Simulation summary

single Pt adatom on the Au(111) surface; r2SCAN+rVV10; distance to the nearest Au atom (at the easiest hop's saddle): 2.56 Å; height above the clean surface's outermost atom (at the easiest hop's saddle): 1.80 Å; Bader charge (at the easiest hop's saddle): -0.15 e; magnitude of its Hirshfeld spin moment (at the easiest hop's saddle): 0.00 μB